Zr5C (space group R-3m)
functional: SG4
atomic volume: 19.8 A^3/atom

Hf2WPd (space group P4/mmm), +4.5% uniaxial strain along [110]
functional: DFT-PBEsol
atomic volume: 18.1 A^3/atom

Y3GaAlN5 (space group R3m)
functional: DFT-PBEsol
atomic volume: 15.0 A^3/atom

La2Sc3P4As (space group Imm2)
functional: CHGNet 0.3.0 (machine-learned potential)
atomic volume: 22.9 A^3/atom

AlBN2 (space group Cm), -0.5% equibiaxial strain in (010)
functional: rev-vdW-DF2
atomic volume: 8.7 A^3/atom

ZrTiTa4Mo6 (space group C2/m)
functional: PET-OMat-S (machine-learned potential)
atomic volume: 17.0 A^3/atom

Ag2Zn2AlGaTe6 (space group P1)
functional: PET-MAD-S 1.6 (machine-learned potential)
atomic volume: 30.1 A^3/atom

NbWMoFe (space group Imm2)
functional: hybrid DFT (HSE06)
atomic volume: 15.5 A^3/atom

Pb2Sn2SeTe3 (space group R3m), -1% equibiaxial strain in (0001)
functional: DFT (r2SCAN)
atomic volume: 32.2 A^3/atom

PdAgN2 (space group P6_3/mmc)
functional: DFT-PBEsol
atomic volume: 12.3 A^3/atom

Mo6RuAl (space group Pm-3)
functional: r2SCAN+SOC
atomic volume: 15.2 A^3/atom

AlInO2Cl2 (space group Pmm2)
functional: vdW-DF3-opt1
atomic volume: 17.0 A^3/atom

In4Al4P3As5 (space group Cm)
functional: r2SCAN+D3(BJ)-ATM
atomic volume: 24.2 A^3/atom

BaSrTiNbO6 (space group F-43m)
functional: DFT (r2SCAN)
atomic volume: 12.9 A^3/atom

Tl2SBr2Cl4 (space group I4/mmm)
functional: DFT (r2SCAN)
atomic volume: 27.6 A^3/atom

Y3CuZn2Al3 (space group P-62m)
functional: SCAN
atomic volume: 19.5 A^3/atom

Y2Fe2CSi2 (space group C2/m), P = 1.5 GPa
functional: DFT-PBEsol
atomic volume: 14.8 A^3/atom

Pb2SeTe (space group P4/nmm)
functional: GFN1-xTB (tight binding)
atomic volume: 28.1 A^3/atom

NbOsSb (space group F-43m)
functional: TPSSh
atomic volume: 19.7 A^3/atom

PdPt2Bi2 (space group R-3m)
functional: hybrid DFT (HSE06)
atomic volume: 21.2 A^3/atom

ZrTa2PdZn2 (space group I4mm)
functional: vdW-DF2
atomic volume: 18.4 A^3/atom

TiMo3 (space group Immm)
functional: r2SCAN+SOC
atomic volume: 15.6 A^3/atom

RbTlBa2Cl6 (space group R3)
functional: hybrid DFT (HSE06)
atomic volume: 39.0 A^3/atom

stannite Cu2CdSnTe4, uniaxially strained by +1.6% along [001]
functional: BEEF-vdW
atomic volume: 32.2 A^3/atom